Simulation summary

When the D022 VNi3(100) surface [I4/mmm] (d_slab = 7.0 Å) is calculated with DFT (r2SCAN) (remark: doubtful: it includes the strain energy of another functional's geometry), the surface energy per unit area is 2.9 J m-2.

When the Si-XII(10-10) surface (film thickness: 6.1 Å, termination: H) is calculated with PW91, the calculated energy gap is 1.5 eV. In experiments on bulk Si (Fd-3m), the band gap is 1.11 eV (300 K).

When HfNb2WO8 [Pmmm] is calculated with DFT (r2SCAN) (remark: doubtful: it includes the strain energy of another functional's geometry), the formation energy per atom is -2.7 eV per atom.

We ran DFT (r2SCAN) on the (11-20) surface of ThCd2 [P6/mmm] (15.1 Å film) (remark: doubtful) and found that its N(E) within ~0.2 eV of EF is 0.938 states/eV per atom.